Task: estimate the r2SCAN result for interphase-boundary diffusion of S along coincidence-matched Rh(111)/Ta-terminated WC-prototype TaN(0001) (surface cell ratio 16:13, misorientation 13.9°, ε1 = 1.5% and ε2 = 1.5% in TaN) (remark: this method missed its lab check; an idealized interface).
Answer: energy of the substitutional S above the most stable state of S there 0.00 eV